When the reaction Ir(hfac)(CO)<sub>2</sub>* → Ir(hfac)(CO)* + CO* on Ir(111) precovered with 11.2 Al per nm² (1.61 nm² cell, hfac: hexafluoroacetylacetonate) is calculated with r2SCAN+rVV10//rev-vdW-DF2 (remark: the same calculation in rev-vdW-DF2 missed its lab check on clean surfaces' barriers; the surface itself rearranges; it may split as it lands; the search may have missed a lower arrangement of the layer), the E<sub>TS</sub> − E<sub>IS</sub>, with the adsorbed reactant as initial state is 0.95 eV.